r²SCAN predicts that the point defect Se_O in monoclinic HfO₂ in P2₁/c, #14 (charge 0, on the O site with 3 Hf at 2.04 to 2.14 Å, atom: Hf with 6 O at 2.03 to 2.26 Å and 1 Se at 2.65 Å, 2.6 Å from the defect) has a ground-state Bader charge of Hf of 2.57 e and a change in Hf Bader charge relative to the perfect crystal of -0.08 e.